Calculated properties

monolayer AlSe (GaSe type) on monolayer HfSe2, parallel-stacked, AbC AbbA, atomic planes listed from the bottom, A/B/C for anions, layers strained to share one in-plane unit cell / rev-vdW-DF2 (remark: not checked against measurements; sensitive to the choice of valence shells) / interlayer spacing between the facing atomic planes: 3.112 Å